amorphous InGaZnO_x (In/Ga/Zn molar ratio 1/3/2), O atom (neighbours Ga at 1.95 Å (which has 5 O), Zn at 1.96 Å (4 O), Zn at 2.00 Å (4 O), In at 2.20 Å (5 O)), defect-free, quenched sample 3 by HSE06 ΔSCF on r2SCAN geometries (remark: not checked against measurements; a learned potential made the glass) -> core-level O 1s binding-energy shift (relative to its element's mean in the defect-free film) 0.05 eV